Bi1 Se4 V1 [#11], relaxed from P21 by PBE+D3(BJ) (remark: doubtful) -> conduction-band effective mass 1.70 m_0
NaCl-type NdS by DFT (PBE) -> bulk elastic modulus 68 GPa
PbFCl-type BaFCl, at p = 1 GPa by PBEsol+D3 -> conduction-band effective mass 0.57 m_0
TiGeO4 [Pnc2] by SevenNet-0 (machine-learned potential) -> formation energy -2.33 eV atom⁻¹